Sn2AuSe4 (Cc) | r²SCAN+rVV10 | mean imaginary dielectric constant ε₂ due to interband transitions at wavelengths of 800 to 2500 nm: 11
VW5Ir6 (Immm) | r²SCAN | mean imaginary dielectric constant ε₂ due to interband transitions at wavelengths of 800 to 2500 nm: 20
Ag3Au2Zn3 (Pmmm) | r²SCAN | mean imaginary dielectric constant ε₂ due to interband transitions at wavelengths of 800 to 2500 nm: 21
AlZn2Pd5 (Pbam) | r²SCAN | mean imaginary dielectric constant ε₂ due to interband transitions at wavelengths of 800 to 2500 nm: 46
Ba4InI2Br (P2/m) | r²SCAN+rVV10 | mean imaginary dielectric constant ε₂ due to interband transitions at wavelengths of 800 to 2500 nm: 13
PtPd3Ba8 (R-3m) | r²SCAN+rVV10 | mean imaginary dielectric constant ε₂ due to interband transitions at wavelengths of 800 to 2500 nm: 19
ScPdSn (P-62c) | r²SCAN | mean imaginary dielectric constant ε₂ due to interband transitions at wavelengths of 800 to 2500 nm: 27
TiSmGe (P4/nmm) | r²SCAN | mean imaginary dielectric constant ε₂ due to interband transitions at wavelengths of 800 to 2500 nm: 18
ZrTi2C2 (R-3m) | r²SCAN | mean imaginary dielectric constant ε₂ due to interband transitions at wavelengths of 800 to 2500 nm: 26
TaNbRu (P3m1) | r²SCAN | mean imaginary dielectric constant ε₂ due to interband transitions at wavelengths of 800 to 2500 nm: 37
Rh3Ca4C5 (C2/m) | r²SCAN | mean imaginary dielectric constant ε₂ due to interband transitions at wavelengths of 800 to 2500 nm: 14
In4NbTi5 (P4/mmm) | r²SCAN | mean imaginary dielectric constant ε₂ due to interband transitions at wavelengths of 800 to 2500 nm: 34